Simulation summary

Task: estimate the OFR2 result for GaZnV [No. 194] (under 6 GPa).
Answer: magnetic moment per atom 0.4 μB/atom

Task: estimate the SevenNet-l3i5 (machine-learned potential) result for Mn4Co8Sn3Si [R-3m].
Answer: E_form -0.2 eV atom⁻¹

Q: What does HSE06+BSE give for SrNb2O6 [P-31m] (-1.6% biaxial strain in the (0001) plane)?
A: The ground-state direct-exciton binding energy is 0.969 eV, the EX (lowest bright state) is 4.502 eV and the refractive index at 589 nm including excitonic effects is 2.192.

Q: What does PBEsol give for Al₂ZnPd₅ [No. 65]?
A: The volume is 14 Å3/atom.

Task: estimate the PET-OMat-S (machine-learned potential) result for ordered PbGe₀.₂₅Si₁.₇₅ [No. 156].
Answer: GH 9.53 GPa, modulus of elasticity (Hill average) 26.70 GPa, elastic stiffness coefficient c11 69.97 GPa, elastic stiffness coefficient c12 28.33 GPa, elastic stiffness coefficient c13 34.45 GPa and elastic stiffness coefficient c33 67.23 GPa

Q: What does PBEsol give for Ta₄BC [No. 127]?
A: The E_form is -0.4 eV atom⁻¹.

Q: What does BEEF-vdW give for KHI₂ [No. 166]?
A: The hole conductivity effective mass (directional harmonic mean) is 1.063 m₀, the elastic stiffness coefficient c11 is 7.99 GPa, the elastic stiffness coefficient c12 is 5.98 GPa, the elastic stiffness coefficient c13 is 7.86 GPa and the elastic stiffness coefficient c33 is 20.59 GPa.

Task: estimate the PBEsol result for Sn₂InPd₃ [No. 191] (P6/mmm ordered phase, 30% dissimilar pairs).
Answer: volume 20 Å3/atom

Task: estimate the r2SCAN+rVV10 result for C₃H₃IO₂ [No. 64] (under 1.5 GPa).
Answer: me* 1.77 m₀

Task: estimate the HSE06 result for BaCuO2 [Cmmm] (remark: without LO-TO splitting).
Answer: highest optical phonon frequency at Γ 521 cm-1

Q: What does HSE06 give for Sn₂BaTe₃ [No. 164]?
A: The a-axis lattice constant is 4.647 Å, the c-axis lattice parameter is 23.05 Å, the density is 5.837 g/cm^3, the nearest-neighbor distance averaged over all atoms is 3.264 Å, the smallest first-neighbour distance of tellurium is 3.220 Å and the longest Te–neighbour distance in the first coordination sphere is 3.458 Å.

Q: What does r2SCAN give for V₃Se [No. 121] (uniaxial strain ∥ [001]: +4.5%, transverse dimensions constant)?
A: The average DOS within approximately ±0.4 eV of the Fermi level is 0.873 states/eV per atom, the E_strained − E_unstrained is 23.15 meV/atom and the tension-positive uniaxial stress is 11.26 GPa.

Task: estimate the LDA result for TlSbF6 [R-3m] (started as R-3m).
Answer: elastic stiffness coefficient c33 68.12 GPa, elastic stiffness coefficient c44 4.38 GPa, ν (Hill average) 0.362, longitudinal sound speed in the polycrystalline material 2.905 km s⁻¹, speed of sound (shear waves, polycrystal) 1.352 km s⁻¹ and Debye temperature (elastic) 184.0 K

Q: What does SevenNet-0 (machine-learned potential) give for CoIr₅ [No. 65]?
A: The GH is 68.49 GPa, the modulus of elasticity (Hill average) is 191.2 GPa, the ν (Hill average) is 0.396, the longitudinal sound speed in the polycrystalline material is 4.437 km s⁻¹, the speed of sound (shear waves, polycrystal) is 1.843 km s⁻¹ and the Debye temperature (elastic) is 257.6 K.

Q: What does r2SCAN give for In₆CuCoPd₈ [No. 139]?
A: The average DOS within approximately ±0.4 eV of the Fermi level is 0.381 states/eV per atom, the spin polarization around the Fermi energy is -13.69 % and the largest atomic spin magnetic moment is 2.158 μ_B.

Q: What does MACE-MPA-0 (machine-learned potential) give for Hf₂WVC₄ [No. 166]?
A: The E_form is -0.6 eV atom⁻¹.

Task: estimate the MS0 result for ordered In₂.₅Al₀.₅P₂Bi [No. 156] (remark: doubtful: it includes the strain energy of another functional's geometry).
Answer: E_form -0.1 eV atom⁻¹

Q: What does GW (G0W0@r2SCAN) give for AlKSe₂ [No. 122]?
A: The computed bandgap energy is 4.5 eV.

Task: estimate the SevenNet-0 (machine-learned potential) result for CrGa₂TeO₈ [No. 65] (-1.2% (001) biaxial strain).
Answer: volume 11 Å3/atom

Task: estimate the SevenNet-l3i5 (machine-learned potential) result for Mo₂Zr₂CN₃ [No. 44] (+1% uniaxial deformation along [010]).
Answer: E_strained − E_unstrained 1.227 meV/atom and tension-positive uniaxial stress 3.307 GPa

Q: What does HSE06 give for Hf₃Si₄C₇ [No. 160]?
A: The computed bandgap energy is 1.6 eV.

Q: What does HSE06 give for In₂LiS₃I [No. 8] (keeping the LiIn₂Se₃I lattice) (remark: doubtful)?
A: The hole conductivity effective mass (directional harmonic mean) is 1.152 m₀.

Task: estimate the r2SCAN result for Cu2ZnSnS4 [Pmn21] (+2.4% biaxial strain in the (010) plane, other dimensions held).
Answer: computed bandgap energy 0.3 eV

Task: estimate the PBEsol result for Al₄W [No. 87].
Answer: volume 15 Å3/atom